4H-SiC (P6₃mc, No. 186), N-Cl pair (N_{C}–Cl_{C}), 4H polytype, charge +1, spin 1/2, on the hexagonal site of C and the hexagonal site of C, about C1 symmetry, nucleus: Si with 4 C at 1.88 to 1.90 Å and 1 Si at 2.64 Å, 2.64 Å from the atom with the most spin by HSE06 (remark: the isotropic part lacks core polarization) -> ²⁹Si isotropic hyperfine coupling constant -21.7 MHz, A_dip(²⁹Si) (A∥ = A_iso + 2A_dip) -1.48 MHz
diamond cubic Si (Fd-3m), Au on Si's site next to In on Si's site, charge +1, spin 1/2, about Cs symmetry, nucleus: Si with 4 Si at 2.35 to 2.36 Å, 3.73 Å from the atom with the most spin, mean of 2 alike by HSE06 (remark: the isotropic part lacks core polarization) -> ²⁹Si isotropic hyperfine coupling constant -12.1 MHz, A_dip(²⁹Si) (A∥ = A_iso + 2A_dip) -4.14 MHz